First-principles data

| compound | symmetry | theory | average volume per atom [Å³ per atom] |
|---|---|---|---|
| Cu1 Ge1 Sr2 | Amm2 | PET-OMAD-S (machine-learned potential) | 28 |
| ScNbGe | P4/nmm | PET-OMAD-S (machine-learned potential) | 19 |